First-principles data

| Crystal | Space group | Case | Theory | Result |
|---|---|---|---|---|
| TiWGe | P-62m | - | optB88-vdW | near-Fermi-level density of states (DOS, window half-width ≈ 0.2 eV) 0.872 states/eV per atom |
| rutile WO2 | P42/mnm | +3% biaxial strain in the (001) plane | DFT (LDA) | near-Fermi-level density of states (DOS, window half-width ≈ 0.2 eV) 0.233 states/eV per atom; strain-induced change in total energy 41.85 meV per atom; mean in-plane stress σ_∥ (positive = tensile) 20.24 GPa |